## orthorhombic MnCo4Cd2In [#47]
AM05 results
remark: doubtful: it includes the strain energy of another functional's geometry
E_form: 0.3 eV per atom

## orthorhombic SnHf2SiO8 [#71]
SevenNet-l3i5 (machine-learned potential) results
E_form: -2.7 eV per atom

## monoclinic Hf2Zr2S5Te3 [#6]
r²SCAN+D3(BJ)-ATM results
E_form: -1.5 eV per atom

## tetragonal Ti4IrCu [#123]
HSE06 hybrid DFT results
E_form: -0.5 eV per atom

## tetragonal InSe [#140]
r2SCAN meta-GGA results
E_form: -0.6 eV per atom
expt.: InSe (rhombohedral, R3m): formation enthalpy -118 kJ/mol, or -0.6115 eV/atom (298 K)

## tetragonal Al2AsSb [#115]
PET-OMAD-S (machine-learned potential) results
E_form: -0.2 eV per atom

## tetragonal V2Pd [#129]
r²SCAN+D3(BJ)-ATM+SOC results
E_form: -0.2 eV per atom

## hexagonal Hf4GaPC2 [#187]
r²SCAN+SOC results
E_form: -1.1 eV per atom

## Pt2Si [Fm-3m]
DFT-LDA results
E_form: -0.7 eV per atom
expt.: Pt2Si (I4/mmm): formation enthalpy -213 kJ/mol (298 K)

## orthorhombic Cd4Se2STe [#65]
DFT-LDA results
E_form: -0.4 eV per atom

## orthorhombic Mg2GeO4 [#70]
DFT (PBEsol) results
E_form: -2.3 eV per atom

## orthorhombic Ti3ZrRu4 [#47]
r2SCAN meta-GGA results
E_form: -0.8 eV per atom